DFT results

With SevenNet-0 (machine-learned potential), we obtain for the (100) surface of BiCuSeO (P4/nmm) (7.8 Å film) a surface energy γ of 0.3 J/m².